Computed values

Task: estimate the r2SCAN on r2SCAN+rVV10 geometries result for a surface S atom (bonded to 3 Zn, and to Zn of the adsorbate; 2.0 Å below the adsorbate-free surface's top heavy atom) beside the adsorbed product of the step S-H* + ZnEt2 → S-ZnEt* + C2H6 on sphalerite-type ZnS(110) with one H2S for each top-layer Zn, one third of them dissociated into SH and H (areal coverage of 0.82 per square nanometer) (remark: the surface is metastable, as it has a lower form; the product may have lower forms).
Answer: net Bader charge of the sulfur atom in the ground state -0.95 e and S Bader charge (core-hole state, incl. hole charge) -0.62 e

Task: estimate the r2SCAN meta-GGA result for Nb at the Mo position complexed with P at the S position in 2H-MoS2 [P6_3/mmc] (2H structure, lattice parameters fixed at measured values, net charge 0).
Answer: Bader charge on a single S atom at 2.5 Å from the defect centre -0.70 e, mean Bader charge on 2 Mo atoms at 2.5 Å from the defect centre 1.15 e, mean Bader charge on 2 S atoms at 2.6 Å from the defect centre -0.69 e, S Bader charge averaged over 2 atoms of the type with the lower signed value among 2 types 3.4 Å from the defect center -0.70 e, mean net Bader charge of 2 sulfur atoms located 3.4 Å from the center of the defect (algebraically higher of 2 site types there) -0.64 e and Bader charge on a single Mo atom at 3.4 Å from the defect centre 1.24 e